[r2SCAN with a full core hole] non-crystalline InGaZnO4, O atom (neighbours Ga at 1.87 Å (which has 5 O), In at 1.99 Å (5 O), In at 2.17 Å (6 O); 2.56 Å from the defect) at an O vacancy (charge +2; the missing O was bonded to 2 In and 2 Ga; nearest metals In at 2.2 Å, Ga at 2.3 Å, Ga at 2.4 Å, In at 2.7 Å and Ga at 3.3 Å), broadening of 1 eV, energy axis shifted so the ZnO peak matches experiment (remark: not checked against measurements; a learned potential made the glass): peak cross-section of the O K-edge absorption (1st of 3 peaks) = 0.65 Mb, peak cross-section of the O K-edge absorption (2nd of 3 peaks) = 1.00 Mb, peak cross-section of the O K-edge absorption (3rd of 3 peaks) = 0.72 Mb
[r2SCAN with half a core hole] amorphous InGaZnO_x (In/Ga/Zn molar ratio 2/1/3), O atom (neighbours In at 2.16 Å (which has 6 O), In at 2.17 Å (6 O), In at 2.19 Å (5 O), In at 2.20 Å (5 O); 2.98 Å from the defect) at an O vacancy (charge +2; the missing O was bonded to 2 In and 2 Zn; nearest metals In at 2.3 Å, In at 2.6 Å, Zn at 2.7 Å, Zn at 3.0 Å and Zn at 3.1 Å), broadening of 1 eV, energy axis shifted so the ZnO peak matches experiment (remark: not checked against measurements; a learned potential made the glass): peak cross-section of the O K-edge absorption (1st of 3 peaks) = 1.30 Mb, peak cross-section of the O K-edge absorption (2nd of 3 peaks) = 0.95 Mb, peak cross-section of the O K-edge absorption (3rd of 3 peaks) = 0.77 Mb
[LAK with a full core hole on r2SCAN geometries] In-Ga-O in the amorphous phase (In:Ga at. ratio 2:1), O atom (neighbours Ga at 1.82 Å (which has 4 O), In at 2.04 Å (5 O), In at 2.19 Å (6 O)), sample 4, generated by quenching, no defect introduced, smeared by 1 eV, energy axis anchored to the peak position measured for ZnO (remark: not checked against measurements; a learned potential made the glass): peak cross-section of the O K-edge absorption (1st of 3 peaks) = 1.06 Mb, peak cross-section of the O K-edge absorption (2nd of 3 peaks) = 0.82 Mb, peak cross-section of the O K-edge absorption (3rd of 3 peaks) = 0.75 Mb